Formula & Space group & System & Functional & Remark & Result & lab value \\
\hline
TaNb2VN4 & P-6m2 & Ti substituting for V, 1 in 4 & r2SCAN meta-GGA & - & near-Fermi-level density of states (DOS, window half-width ≈ 0.4 eV) 0.263 states/eV per atom & - \\
ThCuAsO & P4/nmm, No. 129 & - & r2SCAN+rVV10 & - & near-Fermi-level density of states (DOS, window half-width ≈ 0.2 eV) 0.033 states/eV per atom & - \\
MgZnC2N4 & P2/m, No. 10 & - & vdW-DF2 & - & ΔE_mix vs. R-3m MgCN2 and R-3m ZnCN2 -0.682 meV atom⁻¹ & - \\
Hf5Ge3 & P6_3/mcm, No. 193 & La incorporated on the Hf sublattice (8-fold site), 1 out of 20 & HSE06 hybrid DFT & - & near-Fermi-level density of states (DOS, window half-width ≈ 0.4 eV) 0.383 states/eV per atom & - \\
Pt3Bi4Te2 & P31m, No. 157 & - & HSE06 hybrid DFT & - & calculated energy band gap 0.0 eV & - \\
LuCo2Ge2 (100) surface & I4/mmm, No. 139 & thickness t = 5.8 Å & r2SCAN+rVV10 & - & near-Fermi-level density of states (DOS, window half-width ≈ 0.2 eV) 0.748 states/eV per atom & - \\
K2HgTe2 & Ibam, No. 72 & Sb incorporated on the Te sublattice, 1 out of 12 & DFT-LDA & doubtful: it includes the strain energy of another functional's geometry & substitution energy E_sub 1.6 eV & - \\
Zr2PtGe & P2_1/m, No. 11 & - & GGA-PBEsol & - & V/N 19 A^3/atom & - \\
TiCuAl2 & P1, No. 1 & - & r2SCAN meta-GGA & - & unit cell dimension a 2.790 angstrom; unit cell dimension b 2.790 angstrom; c-axis length 9.035 angstrom & - \\
MgBeCdSe3 & Cc, No. 9 & - & r2SCAN meta-GGA & - & electron effective mass 0.20 mₑ & - \\
TiFe2Rh & - & (110) surface slab, ~8 Å thick & GGA-PBEsol & doubtful & calculated energy band gap 0.0 eV & - \\
Pt5Sn2 & P4/mmm & - & r2SCAN+D3(BJ)-ATM+SOC & - & ΔHf -0.4 eV per atom & - \\
tolovkite (IrSbS) & P2_13, No. 198 & - & revTPSS & doubtful: it includes the strain energy of another functional's geometry & ΔHf -0.5 eV per atom & - \\
Pt2AuCu3Pd2 & Fmmm, No. 69 & - & PET-OMAD-S (machine-learned potential) & - & compression modulus 189 GPa & - \\
Sn5STe4 & C2/m, No. 12 & neutral vacancy on the Sn sublattice (site 2 of 3), periodic cell with 30 atoms & HSE06 hybrid DFT & - & calculated widest gap in the density of states around EF 0.293 eV; calculated energy of the lowest unoccupied state relative to the highest occupied state 0.000 eV & - \\
Hf3S5Te & P3m1 & Se substituting for Te, 1 in 4 & r2SCAN+D3(BJ) & - & substitution energy E_sub -1.0 eV & - \\
BaSr3Zr4O12 & Pm, No. 6 & neutral vacancy on the O sublattice (site 3 of 8), 40-atom supercell, elemental reference states & r2SCAN meta-GGA & - & E_form 7.0 eV & - \\
Sc2InF7 & Cmmm, No. 65 & neutral F self-interstitial, periodic cell with 30 atoms & HSE06 hybrid DFT & - & calculated widest gap in the density of states around EF 2.678 eV; calculated energy of the lowest unoccupied state relative to the highest occupied state 1.966 eV; net magnetic moment of the simulation cell (spin only) 1 Bohr magnetons; maximum site-projected spin moment 0.270 Bohr magnetons & - \\
Zr4TiZn & Cmmm, No. 65 & - & r2SCAN meta-GGA & - & ΔHf 0.0 eV per atom & - \\
nickel(II) molybdate (110) surface & Cmcm, No. 63 & thickness t = 9.4 Å & HSE06 hybrid DFT & - & calculated energy band gap 3.0 eV & bulk NiMoO4 (C2/m): optical gap 2.81 eV (powder, UV-Vis diffuse reflectance) \\
MgPt2Si2 & C2/m & (010) surface, 6.8 Å film & HSE06 hybrid DFT & - & calculated energy band gap 0.0 eV & - \\
AgZnInSe3 (010) surface & Cm, No. 8 & thickness t = 8.3 Å & r2SCAN+D3(BJ)-ATM & doubtful: it includes the strain energy of another functional's geometry & specific surface energy 0.4 J/m2 & - \\
Zr3RhGa5 (10-10) surface & P-62m, No. 189 & thickness t = 5.7 Å & r2SCAN meta-GGA & - & specific surface energy 1.7 J/m2 & - \\
Pt3Pd13 & Amm2, No. 38 & neutral vacancy on the Pd sublattice (site 7 of 7), Pt-rich limit, 32-atom supercell & HSE06 hybrid DFT & doubtful: it includes the strain energy of another functional's geometry & E_form 1.1 eV & - \\